Computed values

We ran PBE0-D3(BJ)//ωB97X-D3(BJ) on the gas-phase dissociative electron attachment e⁻ + TeH(vinyl) → Te(vinyl) + H⁻ (remark: not checked against measurements) and found that its thermochemical threshold energy at 0 K is 2.00 eV.
When aqueous [Fe(CN)5(H2O)]³⁻ (octahedral, singlet, ligand bound by 5 C; ligand, in any protonation state: cyanide) is calculated with B3LYP-D4/C-PCM with no outer waters (remark: a species may have a lower form), the shortest bond length from Fe to the ligand's C is 1.900 Å, the longest bond length from Fe to the ligand's C is 1.952 Å and the bond length from Fe to water is 2.175 Å.
We ran TASK on an N DB with two Si back bonds near the Si3N4/(001) Si interface (at a depth of 3.1 Å in amorphous Si3N4 from interface 1) (remark: one site in one model; one charge is only metastable; the same calculation in HSE06 missed its lab check) and found that its transition level above valence band of Si (+1/0) is -1.94 eV.
When a Cl atom (bonded to Al, and to Si of the surface; one of 2 alike) of intact adsorbed AlCl3 on clean Si(100)-p(2×2) surface with asymmetric dimers (adsorbed at an areal density of 0.85/nm²) is calculated with PBEsol ΔSCF on r2SCAN+rVV10 geometries (remark: not checked against measurements), the core-level Cl 2p3/2 binding-energy shift (relative to Cl bonded to Al in gaseous AlCl3) is -1.68 eV.